Compound	Space group	System	Functional	Result
Ru3Mo3N4	No. 99	-	vdW-DF-cx	density of states within about 0.2 eV of the Fermi level 0.765 states/eV per atom; spin polarisation near the Fermi level 1.73 %; largest spin moment on one atom 0.431 μB
Cs2LiInF6	No. 164	strained +0.75% in shear between [11-20] and [0001]	HSE	calculated smallest direct gap 7.726 eV; energy relative to the unstrained cell 0.011 meV/atom; shear stress 0.024 GPa